Simulation summary

Within rev-vdW-DF2, the band of the bend of OH bonded to Si (the highest in wavenumber of 3 such; one mode per cell) at the reacting site after the step O-H* + SiMe2(NMe2)2 → O-SiMe(NMe2)2* + CH4 on α-cristobalite SiO2(101) surface with 4.9 single silanol groups per nm² (1.6 nm² supercell) (remark: such values missed their lab check in r2SCAN+rVV10; the product may have lower forms) is found to have a harmonic vibrational frequency of 1219 1/cm.